Computed values

We ran HSE06-D3(BJ)//r²SCAN+rVV10 with a ωB97M-V cluster correction on the etch step (*Ge)(*GeH)2GeH + HF(g) + H2O(g) → (*GeH)2GeHF + *GeH + H2O(g) (HF breaking the Ge-Ge back bond, with H2O as the proton's relay) on Ge(110) surface with each topmost Ge atom bonded to one H atom (1.36 nm² cell) (remark: r2SCAN+rVV10 missed its lab check on barriers) and found that its intrinsic activation barrier (referenced to the adsorbed reactants) is 1.86 eV, its transition-state energy relative to the separated reactants is 1.24 eV, its reverse barrier height measured from the adsorbed product state is 1.06 eV and its overall energy barrier (largest increase from any state to a subsequent one, including desorption) is 1.86 eV.